DFT results

Q: What does r2SCAN+rVV10 shifted to the HSE06 gap give for C10H6Br2Cl2CuF2N2 (P2_1/c)?
A: The index of refraction at 589 nm for light polarized 41° from the c-axis is 1.70, the refractive index at 589 nm for light polarized along b is 1.87 and the index of refraction at 27° to the a-axis for a wavelength of 589 nm is 1.97.

Task: estimate the r2SCAN meta-GGA result for BaPdSi (P2_13).
Answer: D(E_F) 0.22 per eV per atom

Task: estimate the r2SCAN+rVV10 result for RbPuGe2Br8 (P-1).
Answer: saturation magnetization 0.14 T

Task: estimate the r2SCAN+rVV10 result for C8H7NO6 (P21/m).
Answer: E_hull 172 meV atom⁻¹, atomisation energy per atom 5.14 eV atom⁻¹ and crystallographic density D_x 1.74 g/cm^3

Q: What does r2SCAN meta-GGA give for La2Au3Ga5 (Ibam)?
A: The average Bader volume of La is 22.6 Å³, the average Bader volume of Au is 25.2 Å³ and the average Bader volume of Ga is 17.0 Å³.

Task: estimate the r2SCAN meta-GGA result for Hf5O2 (C2/c).
Answer: density of states at the Fermi level with spin-orbit coupling 0.26 per eV per atom and E_coh (SOC) 6.75 eV atom⁻¹

Task: estimate the r2SCAN meta-GGA result for Ba4RuIr2O10 (Cmc2_1).
Answer: average Bader volume of Ba 22.8 Å³, average Bader volume of Ru 10.0 Å³, average Bader volume of Ir 11.9 Å³ and average Bader volume of O 12.8 Å³

Task: estimate the r2SCAN meta-GGA result for Ti6Sn2Sb (P-62m).
Answer: modulus of elasticity in shear 43.7 GPa, Young's modulus 117 GPa, Poisson's ratio ν 0.34, crystallographic density D_x 6.28 g/cm^3, modulus of hydrostatic compression 117 GPa and elastic anisotropy index Aᵁ 0.39